compound  case  functional  remark  ¹⁷O quadrupolar coupling constant C_Q [MHz]  electric-field-gradient (EFG) asymmetry η
amorphous InGaZnO4 with a low mass density of 5.53 g cm⁻³  O atom (bonded to 1 In, 1 Ga and 1 Zn at 1.82 to 2.09 Å), defect-free quenched configuration #3  r²SCAN  such values missed their lab check; a learned potential made the glass  4.78  0.72